According to PBEsol, a substitutional cadmium impurity at the aluminum site in D03 AlCu₃ (12.5% Cd) has a density of electronic states g(E) within roughly 0.4 eV on either side of the Fermi level of 0.272 states/eV per atom.
At the HSE06 level, monoclinic HgBa₂O₂Br₂(010) in C2/m, No. 12 (6.4 Å film) shows an electron affinity χ of 1.58 eV.
At the r²SCAN+SOC level, a substitutional strontium impurity at the lanthanum site in tetragonal In₅AgLa in P4/mmm, No. 123 (1 in 4) shows a density of electronic states g(E) within roughly 0.4 eV on either side of the Fermi level of 0.435 states/eV per atom.
According to PET-OMat-S (machine-learned potential), rhombohedral TlErSe₂ in R3̄m, No. 166 has a volume per atom of 29.1 Å^3/atom.
According to r2SCAN, tetragonal Al₅CuRu₄(101) in P4/m, No. 83 (11.0 Å film) has a theoretical Eg of 0.00 eV.
At the HISS level, orthorhombic PtRu₅CoNb₅ in Imm2, No. 44 shows a theoretical Eg of 0.00 eV.
At the PBEsol level, hexagonal Zn₃PtY₃Si₂(101̄0) in P6̄2m, No. 189 (17.6 Å film) shows a surface energy σ of 1.54 J/m2.
At the HSE06 level, tetragonal In₃S₄ in I4₁/amd, No. 141 shows a density of electronic states g(E) within roughly 0.4 eV on either side of the Fermi level of 0.292 states/eV per atom.